Crystal, Space group, System, Theory, Remark, Result
carbon, #227, "interstitial vanadium diffusion, path: the lowest for long-range travel, charge 0", DFT-PBEsol, a rival form or path lies close; the same calculation in r2SCAN missed its lab check, migration volume (positive if pressure raises the barrier) 0.4 Å³; slope of the migration barrier with tensile biaxial strain in the (001) plane -18 meV/%; slope of the migration barrier with tensile strain under uniaxial stress along [110] (minimum over orientations) -229 meV/%; slope of the migration barrier with tensile strain under uniaxial stress along [110] (maximum over orientations) 211 meV/%
baddeleyite (zirconium(IV) oxide), -, "diffusion of Zr-site Nb via Zr vacancies, path: the lowest for long-range travel along one line, charge -3", DFT-PBEsol, a rival form or path lies close; not checked against measurements, migration volume (positive if pressure raises the barrier) 5.5 Å³; slope of the migration barrier with tensile biaxial strain in the (001) plane 21 meV/%; slope of the migration barrier with tensile strain under uniaxial stress along [100] -58 meV/%
Au, Fm-3m, "V migration by the vacancy mechanism, path: the lowest for long-range travel, on Au's site, paired with a vacancy of Au", RPBE, the same calculation in PBEsol missed its lab check, migration volume (positive if pressure raises the barrier) 4.0 Å³; slope of the migration barrier with tensile biaxial strain in the (111) plane (minimum over orientations) -20 meV/%; slope of the migration barrier with tensile biaxial strain in the (111) plane (maximum over orientations) -15 meV/%; slope of the migration barrier with tensile strain under uniaxial stress along [100] (minimum over orientations) -53 meV/%; slope of the migration barrier with tensile strain under uniaxial stress along [100] (maximum over orientations) 23 meV/%
alpha-cobalt metal, -, "diffusion of Co-site Mg via Co vacancies, path: the lowest for long-range travel", DFT-PBEsol, a rival form or path lies close; the same calculation in RPBE missed its lab check, migration volume (positive if pressure raises the barrier) 1.3 Å³; slope of the migration barrier with tensile biaxial strain in the (001) plane -6 meV/%; slope of the migration barrier with tensile strain under uniaxial stress along [100] (minimum over orientations) -43 meV/%; slope of the migration barrier with tensile strain under uniaxial stress along [100] (maximum over orientations) 59 meV/%
wolfram, #229, "diffusion of W-site In via W vacancies, path: the lowest for long-range travel", DFT-r2SCAN, the same calculation in PBEsol missed its lab check, migration volume (positive if pressure raises the barrier) 0.9 Å³; slope of the migration barrier with tensile biaxial strain in the (110) plane (minimum over orientations) -99 meV/%; slope of the migration barrier with tensile biaxial strain in the (110) plane (maximum over orientations) 70 meV/%; slope of the migration barrier with tensile strain under uniaxial stress along [100] (minimum over orientations) -14 meV/%; slope of the migration barrier with tensile strain under uniaxial stress along [100] (maximum over orientations) 2 meV/%
CuAu-I ordered In₀.₅Ga₀.₅As, -, "Cᵢ migration, an ordered alloy, path: the lowest for long-range travel within one plane, charge +2", DFT-HSE06, a rival form or path lies close; not checked against measurements, migration volume (positive if pressure raises the barrier) 4.0 Å³; slope of the migration barrier with tensile biaxial strain in the (001) plane 18 meV/%; slope of the migration barrier with tensile strain under uniaxial stress along [100] of the tetragonal cell (minimum over orientations) -38 meV/%; slope of the migration barrier with tensile strain under uniaxial stress along [100] of the tetragonal cell (maximum over orientations) 56 meV/%
alpha-gallium mononitride, -, "diffusion of Ga-site Zn via Ga vacancies, path: the lowest for long-range travel within one plane, charge -4", DFT-PBEsol, the pair may not be bound; a rival form or path lies close; not checked against measurements, migration volume (positive if pressure raises the barrier) -2.4 Å³; slope of the migration barrier with tensile biaxial strain in the (001) plane 59 meV/%; slope of the migration barrier with tensile strain under uniaxial stress along [100] (minimum over orientations) -43 meV/%; slope of the migration barrier with tensile strain under uniaxial stress along [100] (maximum over orientations) 118 meV/%
bixbyite In2O3, Ia-3, "Br migration by the interstitial mechanism, path: the lowest for long-range travel, charge +1", DFT-r2SCAN, a rival form or path lies close; not checked against measurements, migration volume (positive if pressure raises the barrier) 0.8 Å³; slope of the migration barrier with tensile biaxial strain in the (001) plane (minimum over orientations) -85 meV/%; slope of the migration barrier with tensile biaxial strain in the (001) plane (maximum over orientations) 100 meV/%; slope of the migration barrier with tensile strain under uniaxial stress along [110] (minimum over orientations) -57 meV/%; slope of the migration barrier with tensile strain under uniaxial stress along [110] (maximum over orientations) 65 meV/%
elemental silicon-I, -, "Hfᵢ migration, path: the lowest for long-range travel, charge +1", DFT-HSE06, a change of spin could lower the barrier; the same calculation in r2SCAN missed its lab check, migration volume (positive if pressure raises the barrier) 9.5 Å³; slope of the migration barrier with tensile biaxial strain in the (001) plane -73 meV/%; slope of the migration barrier with tensile strain under uniaxial stress along [110] (minimum over orientations) -76 meV/%; slope of the migration barrier with tensile strain under uniaxial stress along [110] (maximum over orientations) 8 meV/%
diamond-cubic germanium, #227, "Gaᵢ migration, path: the lowest for long-range travel, charge +1", DFT-HSE06, the same calculation in r2SCAN missed its lab check, migration volume (positive if pressure raises the barrier) 4.4 Å³; slope of the migration barrier with tensile biaxial strain in the (001) plane -26 meV/%; slope of the migration barrier with tensile strain under uniaxial stress along [110] (minimum over orientations) -55 meV/%; slope of the migration barrier with tensile strain under uniaxial stress along [110] (maximum over orientations) 30 meV/%
Cu, Fm-3m, "C migration by the interstitial mechanism, path: the lowest for long-range travel", DFT-PBEsol, this method missed its lab check, migration volume (positive if pressure raises the barrier) 1.8 Å³; slope of the migration barrier with tensile biaxial strain in the (111) plane (minimum over orientations) -121 meV/%; slope of the migration barrier with tensile biaxial strain in the (111) plane (maximum over orientations) 73 meV/%; slope of the migration barrier with tensile strain under uniaxial stress along [100] (minimum over orientations) -35 meV/%; slope of the migration barrier with tensile strain under uniaxial stress along [100] (maximum over orientations) 61 meV/%
magnesium monoxide, #225, "diffusion of O-site Cl via O vacancies, path: the lowest for long-range travel, charge +1", DFT-HSE06, a rival form or path lies close; not checked against measurements, migration volume (positive if pressure raises the barrier) 11.0 Å³; slope of the migration barrier with tensile biaxial strain in the (001) plane (minimum over orientations) -229 meV/%; slope of the migration barrier with tensile biaxial strain in the (001) plane (maximum over orientations) -119 meV/%; slope of the migration barrier with tensile strain under uniaxial stress along [110] (minimum over orientations) -160 meV/%; slope of the migration barrier with tensile strain under uniaxial stress along [110] (maximum over orientations) -42 meV/%
hexagonal close-packed titanium, -, "diffusion of Ti-site Mg via Ti vacancies, path: the lowest for long-range travel within one plane", DFT-r2SCAN, a rival form or path lies close; the same calculation in PBEsol missed its lab check, migration volume (positive if pressure raises the barrier) -0.8 Å³; slope of the migration barrier with tensile biaxial strain in the (001) plane 25 meV/%; slope of the migration barrier with tensile strain under uniaxial stress along [100] (minimum over orientations) -34 meV/%; slope of the migration barrier with tensile strain under uniaxial stress along [100] (maximum over orientations) 87 meV/%
4H-carborundum, -, "Gaᵢ migration, path: the lowest for long-range travel within one plane, charge +1", DFT-r2SCAN, a rival form or path lies close; not checked against measurements, migration volume (positive if pressure raises the barrier) 2.1 Å³; slope of the migration barrier with tensile biaxial strain in the (001) plane -15 meV/%; slope of the migration barrier with tensile strain under uniaxial stress along [100] (minimum over orientations) -23 meV/%; slope of the migration barrier with tensile strain under uniaxial stress along [100] (maximum over orientations) 20 meV/%
theta-aluminum(III) oxide, -, "diffusion of Al-site Mg via Al vacancies, path: the lowest for long-range travel along one line, charge -4", DFT-PBEsol, a rival form or path lies close; the pair may not be bound; not checked against measurements, migration volume (positive if pressure raises the barrier) 8.3 Å³; slope of the migration barrier with tensile biaxial strain in the (001) plane -256 meV/%; slope of the migration barrier with tensile strain under uniaxial stress along [100] -1 meV/%
Ta, Im-3m, "Mg migration by the vacancy mechanism, path: the lowest for long-range travel, on Ta's site, paired with a vacancy of Ta", DFT-PBEsol, a rival form or path lies close; this method missed its lab check, migration volume (positive if pressure raises the barrier) 0.4 Å³; slope of the migration barrier with tensile biaxial strain in the (110) plane (minimum over orientations) -59 meV/%; slope of the migration barrier with tensile biaxial strain in the (110) plane (maximum over orientations) 56 meV/%; slope of the migration barrier with tensile strain under uniaxial stress along [100] (minimum over orientations) -4 meV/%; slope of the migration barrier with tensile strain under uniaxial stress along [100] (maximum over orientations) 3 meV/%
Al, Fm-3m, "O migration by the interstitial mechanism, path: the lowest for long-range travel", RPBE, the same calculation in PBEsol missed its lab check, migration volume (positive if pressure raises the barrier) 2.6 Å³; slope of the migration barrier with tensile biaxial strain in the (111) plane (minimum over orientations) -22 meV/%; slope of the migration barrier with tensile biaxial strain in the (111) plane (maximum over orientations) -4 meV/%; slope of the migration barrier with tensile strain under uniaxial stress along [100] (minimum over orientations) -18 meV/%; slope of the migration barrier with tensile strain under uniaxial stress along [100] (maximum over orientations) 26 meV/%
hexagonal close-packed elemental ruthenium, -, "diffusion of Ru-site Ge via Ru vacancies, path: the lowest for long-range travel", DFT-r2SCAN, a rival form or path lies close; the same calculation in PBEsol missed its lab check, migration volume (positive if pressure raises the barrier) 2.2 Å³; slope of the migration barrier with tensile biaxial strain in the (001) plane -89 meV/%; slope of the migration barrier with tensile strain under uniaxial stress along [100] (minimum over orientations) -72 meV/%; slope of the migration barrier with tensile strain under uniaxial stress along [100] (maximum over orientations) 46 meV/%
MnP-type nickel monosilicide, #62, "Fᵢ migration, path: the lowest for long-range travel along one line", DFT-r2SCAN, a rival form or path lies close; not checked against measurements, migration volume (positive if pressure raises the barrier) -2.6 Å³; slope of the migration barrier with tensile biaxial strain in the (001) plane 14 meV/%; slope of the migration barrier with tensile strain under uniaxial stress along [100] 18 meV/%
wurtzite ZnO, P63mc, "Na migration by the vacancy mechanism, path: the lowest for long-range travel within one plane, on Zn's site, paired with a vacancy of Zn, charge -3", DFT-HSE06, the pair may not be bound; a rival form or path lies close; not checked against measurements, migration volume (positive if pressure raises the barrier) -4.7 Å³; slope of the migration barrier with tensile biaxial strain in the (001) plane 72 meV/%; slope of the migration barrier with tensile strain under uniaxial stress along [100] (minimum over orientations) -30 meV/%; slope of the migration barrier with tensile strain under uniaxial stress along [100] (maximum over orientations) 83 meV/%
indium gallium zinc oxide, #10, "Nᵢ migration, with its cations ordered, path: the lowest for long-range travel along one line, charge -1", DFT-PBEsol, a rival form or path lies close; not checked against measurements, migration volume (positive if pressure raises the barrier) -0.3 Å³; slope of the migration barrier with tensile biaxial strain in the (001) plane 109 meV/%; slope of the migration barrier with tensile strain under uniaxial stress along [100] 20 meV/%
ordered Hf₀.₅Zr₀.₅O₂, #7, "Ptᵢ migration, an ordered alloy, path: the lowest for long-range travel along one line, charge +2", DFT-HSE06, a rival form or path lies close; not checked against measurements, migration volume (positive if pressure raises the barrier) 4.6 Å³; slope of the migration barrier with tensile biaxial strain in the (001) plane 3 meV/%; slope of the migration barrier with tensile strain under uniaxial stress along [100] 35 meV/%
cubic gallium monophosphide, -, "diffusion of Ga-site Al via Ga vacancies, path: the lowest for long-range travel, charge -3", DFT-HSE06, a rival form or path lies close; not checked against measurements, migration volume (positive if pressure raises the barrier) -0.1 Å³; slope of the migration barrier with tensile biaxial strain in the (001) plane (minimum over orientations) -49 meV/%; slope of the migration barrier with tensile biaxial strain in the (001) plane (maximum over orientations) 99 meV/%; slope of the migration barrier with tensile strain under uniaxial stress along [110] (minimum over orientations) -26 meV/%; slope of the migration barrier with tensile strain under uniaxial stress along [110] (maximum over orientations) 64 meV/%
disilicon dinitride oxide, #36, "Hᵢ migration, path: the lowest for long-range travel along one line, charge -1", DFT-PBEsol, a rival form or path lies close; not checked against measurements, migration volume (positive if pressure raises the barrier) -3.6 Å³; slope of the migration barrier with tensile biaxial strain in the (001) plane 66 meV/%; slope of the migration barrier with tensile strain under uniaxial stress along [100] 63 meV/%